First-principles data

| crystal | space group | theory | spin splitting of the valence band [meV] | linear spin-splitting coefficient for holes [eV Å] | conduction-electron spin splitting [meV] | spin-splitting strength α in the conduction band [eV Å] |
|---|---|---|---|---|---|---|
| NaY(CO3)2 | C2/c | r2SCAN + SOC | 0.00 | 0.00 | 0.00 | 0.00 |